tetragonal GeSiO4 in No. 109 by PBEsol → cell parameter a 6.096 Å, unit cell dimension c 5.576 Å, ρ_calc 5.280 g/cm3, mean nearest-neighbour (NN) spacing 1.791 Å, shortest Ge nearest-neighbour distance 1.870 Å, first-shell Ge bond distance (max.) 1.881 Å
monoclinic Ge4Si in No. 12, +0.8% (100) biaxial strain by PBE → cell parameter a 13.37 Å, unit-cell edge length b 4.069 Å, unit cell dimension c 9.955 Å, ρ_calc 4.508 g/cm3, mean nearest-neighbour (NN) spacing 2.453 Å, shortest Si nearest-neighbour distance 2.380 Å
orthorhombic HfWO5 in No. 31 by LDA → cell parameter a 3.812 Å, unit-cell edge length b 3.871 Å, unit cell dimension c 13.13 Å, ρ_calc 7.585 g/cm3, mean nearest-neighbour (NN) spacing 1.885 Å
rhombohedral CdHgZn3S5 in No. 160 by PBEsol → cell parameter a 3.910 Å, unit cell dimension c 48.67 Å, ρ_calc 5.177 g/cm3, mean nearest-neighbour (NN) spacing 2.372 Å, shortest Zn nearest-neighbour distance 2.312 Å, first-shell Zn bond distance (max.) 2.369 Å
CdMn2Te3 in P3m1 by PBE → cell parameter a 4.188 Å, unit cell dimension c 20.15 Å, ρ_calc 6.564 g/cm3, mean nearest-neighbour (NN) spacing 2.924 Å, shortest Cd nearest-neighbour distance 3.029 Å, first-shell Cd bond distance (max.) 3.085 Å
monoclinic Ga2Al3P3As2 in No. 8, -4.5% (100) biaxial strain by PBE → cell parameter a 13.16 Å, unit-cell edge length b 3.782 Å, unit cell dimension c 9.261 Å, ρ_calc 3.734 g/cm3, mean nearest-neighbour (NN) spacing 2.346 Å, shortest Al nearest-neighbour distance 2.331 Å
monoclinic BiSb3Se4Te2 in No. 6, -1.5% (001) biaxial strain by PBE+D3(BJ) → cell parameter a 7.059 Å, unit-cell edge length b 4.066 Å, unit cell dimension c 10.02 Å, ρ_calc 6.799 g/cm3, mean nearest-neighbour (NN) spacing 2.838 Å, shortest Se nearest-neighbour distance 2.727 Å
monoclinic Cd4SSeTe2 in No. 6 by PBEsol → cell parameter a 7.200 Å, unit-cell edge length b 4.400 Å, unit cell dimension c 7.609 Å, ρ_calc 5.620 g/cm3, mean nearest-neighbour (NN) spacing 2.624 Å, conventional-cell β 90.04 degrees
ErNi6Sn6 in P6/mmm by PBE → cell parameter a 5.431 Å, unit cell dimension c 8.623 Å
tetragonal CdSn3Zn2O6 in No. 99 by r2SCAN+rVV10 → cell parameter a 3.914 Å, unit cell dimension c 13.04 Å, ρ_calc 5.779 g/cm3, mean nearest-neighbour (NN) spacing 2.117 Å
rhombohedral Co4GeSi3 in No. 146 by PBEsol → cell parameter a 6.256 Å, unit cell dimension c 7.712 Å, ρ_calc 7.483 g/cm3, mean nearest-neighbour (NN) spacing 2.313 Å, shortest Si nearest-neighbour distance 2.302 Å, first-shell Si bond distance (max.) 2.766 Å
SnGe3Si2N8 in Pm, +1.6% uniaxial strain along [100] by PBEsol → cell parameter a 8.153 Å, unit-cell edge length b 3.071 Å, unit cell dimension c 8.035 Å, ρ_calc 4.821 g/cm3, mean nearest-neighbour (NN) spacing 1.801 Å, shortest Si nearest-neighbour distance 1.739 Å
orthorhombic Pt3Zn3Sb2 in No. 25 by PBEsol → cell parameter a 4.843 Å, unit-cell edge length b 6.164 Å, unit cell dimension c 4.539 Å, ρ_calc 12.56 g/cm3, mean nearest-neighbour (NN) spacing 2.627 Å
monoclinic SnSi3CGe3 in No. 8, +2.4% uniaxial strain parallel to [001] by PBE → cell parameter a 12.63 Å, unit-cell edge length b 3.855 Å, unit cell dimension c 6.868 Å, ρ_calc 4.358 g/cm3, mean nearest-neighbour (NN) spacing 2.215 Å, shortest C nearest-neighbour distance 1.914 Å
Ta2N in P-31m by PBE → cell parameter a 5.316 Å, unit cell dimension c 4.961 Å, ρ_calc 15.43 g/cm3, mean nearest-neighbour (NN) spacing 2.157 Å, shortest Ta nearest-neighbour distance 2.153 Å, first-shell Ta bond distance (max.) 2.172 Å; vs lab value: a = 5.255, c = 4.919 Å (trigonal); Ta2N (hexagonal): density 15.86 g/cm³
tetragonal lead(II) titanate in No. 99, at a pressure of 16 GPa by PBE → cell parameter a 3.859 Å, unit cell dimension c 3.898 Å, ρ_calc 8.671 g/cm3, mean nearest-neighbour (NN) spacing 2.033 Å, shortest Ti nearest-neighbour distance 1.843 Å, first-shell Ti bond distance (max.) 1.843 Å; vs lab value: PbTiO3 (P4mm) at ambient pressure: density 7.96 g/cm³; PbTiO3 (tetragonal perovskite, P4mm) at ambient pressure: a = 3.903, c = 4.152 Å